We ran r2SCAN-D4//ωB97X-D3(BJ) on the gas-phase DEA channel ZrCl₄(thf) + e⁻ → Cl⁻ + ZrCl₃(thf) (thf: tetrahydrofuran) (remark: not checked against measurements) and found that its thermochemical threshold at 0 K is 1.23 eV.